Calculated properties

## hexagonal La$_2$O$_3$ (P$\bar{3}$m1), Ge dopant on a La site paired with a Ge dopant on a La site, charge -1, spin 1/2, about C1 symmetry, nucleus: La with 7 O at 2.33 to 2.88 Å, 3.81 Å from the atom with the most spin
HSE06 results
remark: this charge is never the stable one; the isotropic part lacks core polarization
¹³⁹La isotropic hyperfine coupling constant: 45.3 MHz
¹³⁹La dipolar hyperfine term A$_{dip}$ (A∥ = A$_{iso}$ + 2A_dip): 2.97 MHz